Computed values

With r2SCAN-L, we obtain for W<sub>2</sub>Ag (#69) a density of states within about 0.2 eV of the Fermi level of 0.709 states/eV per atom and a mean Fermi velocity of 5.007 10⁵ m/s.
Calculations on VMo<sub>3</sub>Ru<sub>4</sub> (#187) with OFR2 yield a density of states within about 0.2 eV of the Fermi level of 0.987 states/eV per atom, a spin polarisation near the Fermi level of -0.31 % and a largest spin moment on one atom of 0.883 μB.
With r2SCAN-L, we obtain for Pt7Sn (Fm-3m) a density of states within about 0.2 eV of the Fermi level of 1.170 states/eV per atom.
Calculations on CrB-type CaSi (uniaxial strain ∥ [100]: -2%) with DFT (PBEsol) yield a density of states within about 0.2 eV of the Fermi level of 0.483 states/eV per atom, a mean Fermi velocity of 3.874 10⁵ m/s, a Drude plasma energy (mean over directions) of 3.147 eV, a resistivity times mean free path, ρλ (mean over directions) of 23.43 10⁻¹⁶ Ω m², an energy relative to the unstrained cell of 2.345 meV/atom and a uniaxial stress, positive in tension of -1.658 GPa.
With DFT (PBEsol), we obtain for W2ZrTiN4 (P3m1) a density of states within about 0.2 eV of the Fermi level of 0.448 states/eV per atom, a shear modulus (Hill average) of 145.4 GPa, a Young's modulus (Hill average) of 379.1 GPa, an elastic constant C11 of 578.6 GPa, an elastic constant C12 of 205.7 GPa and an elastic constant C13 of 190.0 GPa.
Calculations on BaAu2Sn2 (I4/mmm) (on the lattice of BaAu2Ga2) with HSE12s yield a density of states within about 0.2 eV of the Fermi level of 0.362 states/eV per atom.
Calculations on ZrCoNiSi<sub>2</sub> (#119) (uniaxial strain ∥ [001]: +2%) with HSE06 hybrid DFT yield a density of states within about 0.2 eV of the Fermi level of 0.242 states/eV per atom, a spin polarisation near the Fermi level of 15.62 %, a largest spin moment on one atom of 1.532 μB, an energy relative to the unstrained cell of 3.572 meV/atom and a uniaxial stress, positive in tension of 4.232 GPa.
Calculations on WC-type TaC (strained +1.12% in shear between [11-20] and [1-100]) with DFT (PBEsol) yield a density of states within about 0.2 eV of the Fermi level of 0.813 states/eV per atom, a mean Fermi velocity of 3.740 10⁵ m/s, an energy relative to the unstrained cell of 0.785 meV/atom and a shear stress of 1.964 GPa.